Task: estimate the r²SCAN result for the (051) surface of OsPt2 (Immm).
Answer: work function φ 5.5 eV

Task: estimate the DFT-LDA result for a (111) slab of cubic Ir<sub>3</sub>Sn<sub>7</sub> intermetallic (Im-3m).
Answer: work function φ 4.5 eV

Q: What does GGA-PBEsol give for a (01-11) slab of trigonal Y<sub>2</sub>Pt<sub>4</sub>GaPb intermetallic (P-3m1)?
A: The work function φ is 3.3 eV.

Q: What does r²SCAN give for the (10-10) surface of Zr2NiP2 (P63/mmc) (no spin)?
A: The work function φ is 4.2 eV.

Q: What does r²SCAN give for the (100) surface of La2Tm3Ru2 (C2/c) (another cut)?
A: The work function φ is 2.8 eV.

Task: estimate the r²SCAN+rVV10 result for monoclinic aluminum rhodium sulfide AlRh<sub>2</sub>S<sub>4</sub>(22-1) surface (C2/m).
Answer: work function φ 5.5 eV

Task: estimate the r²SCAN result for the (210) surface of CuAgAl (P4/nmm).
Answer: work function φ 4.3 eV

Q: What does r²SCAN give for a (11-26) slab of rhombohedral SrCu<sub>2</sub>Al intermetallic (R-3m)?
A: The work function φ is 3.3 eV.

Task: estimate the r²SCAN result for orthorhombic titanium tantalum boride TiTaB<sub>3</sub>(010) surface (Cmcm).
Answer: work function φ 4.4 eV

Q: What does r²SCAN give for low-temperature phase manganese bismuth(11-22) surface (P6<sub>3</sub>/mmc)?
A: The work function φ is 4.2 eV.

Task: estimate the r²SCAN result for tetragonal strontium rhodium germanide SrRh<sub>2</sub>Ge<sub>2</sub>(105) surface (I4/mmm).
Answer: work function φ 3.2 eV

Q: What does r²SCAN give for AlB2-type hafnium diboride(11-20) surface (P6/mmm)?
A: The work function φ is 4.4 eV.
In the lab, HfB2 (P6/mmm) shows a work function of 3.6 eV (298 K).

Q: What does r²SCAN give for orthorhombic CoTc<sub>2</sub>MoTh<sub>2</sub>Si<sub>4</sub>(001) surface (Ibam)?
A: The work function φ is 2.9 eV.

Task: estimate the DFT-LDA result for a (171) slab of orthorhombic YPd<sub>4</sub>HgCd intermetallic (Cmmm).
Answer: work function φ 4.6 eV

Task: estimate the r²SCAN result for hexagonal SnNbTiHfB<sub>5</sub>(0001) surface (P-6m2).
Answer: work function φ 5.1 eV

Task: estimate the r²SCAN result for hexagonal platinum boride Pt<sub>3</sub>B(10-10) surface (P6<sub>3</sub>22).
Answer: work function φ 5.4 eV